We ran r2SCAN+rVV10 on HBr adsorbed on the hydroxylated α-Al<sub>2</sub>O<sub>3</sub> (0001) surface (15.3 bridging OH nm⁻²) (non-dissociative adsorption, θ = 0.73 nm⁻²) (remark: at best metastable, as a reacted form is lower in r2SCAN+rVV10) and found that its shortest hydrogen bond (Br-H···O, from the adsorbate's H to the acceptor) is 1.64 Å and its largest change in Br-H bond length on adsorption is 0.077 Å. We ran r2SCAN+rVV10 on BuOH adsorbed on α-cristobalite SiO2(101) with 4.9 single silanols per nm² (non-dissociative adsorption, θ = 0.61 nm⁻²) and found that its shortest hydrogen bond (O-H···O, from the surface's H to the acceptor) is 1.73 Å, its largest change in O-H bond length on adsorption is 0.017 Å and its largest change in C-O bond length on adsorption is 0.015 Å. When 1,2,4-triazole adsorbed on TiN(111), with a full layer of O in the places of the next N, and H on one O in three (non-dissociative adsorption, θ = 1.08 nm⁻²) is calculated with r2SCAN+rVV10 (remark: an idealized termination), the shortest hydrogen bond (O-H···N, from the surface's H to the acceptor) is 1.60 Å, the largest change in N-H bond length on adsorption is 0.033 Å, the largest change in C-N bond length on adsorption is -0.010 Å and the largest change in N-N bond length on adsorption is -0.002 Å. We ran r2SCAN+rVV10 on HBr on the fluorinated rutile TiO<sub>2</sub>(110) surface carrying 5.2 terminal and 5.2 bridging F atoms per nm² (non-dissociative adsorption, θ = 0.87 nm⁻²) (remark: the surface is metastable, as it has a lower form) and found that its shortest hydrogen bond (Br-H···F, from the adsorbate's H to the acceptor) is 2.19 Å and its largest change in Br-H bond length on adsorption is 0.004 Å. When Si(nPr)(OMe)3 adsorbed on amorphous Si3N4 with 4.3 NH2 and 4.3 NH per nm² (non-dissociative adsorption, θ = 0.43 nm⁻²) is calculated with r2SCAN+rVV10 (remark: one small patch, and a learned potential made the glass; the surface is metastable, as it has a lower form), the shortest hydrogen bond (N-H···O, from the surface's H to the acceptor) is 2.03 Å and the largest change in Si-O bond length on adsorption is 0.022 Å. When NH<sub>3</sub> adsorbed on Si(111) with monolayer OH termination of the top Si atoms (non-dissociative adsorption, θ = 0.87 nm⁻²) is calculated with r2SCAN+rVV10 (remark: an idealized termination), the shortest hydrogen bond (O-H···N, from the surface's H to the acceptor) is 1.61 Å and the largest change in N-H bond length on adsorption is 0.005 Å.